Computed values

Ta2SSe3 [R3m], sheet, 2 layers by PBE+D3(BJ) -> density of states within about 0.2 eV of the Fermi level 0.756 states/eV per atom
ordered Hf0.5Zr0.5Se2, two-dimensional crystal by r²SCAN -> electron affinity 5.10 eV
Sc2InAl3N6 [P31m], (10-10) surface, 4.9 Å film by PET-OMat-S (machine-learned potential) -> surface energy 1.54 J/m²
beta-BaZn2P2 by r²SCAN -> energy of formation -0.82 eV per atom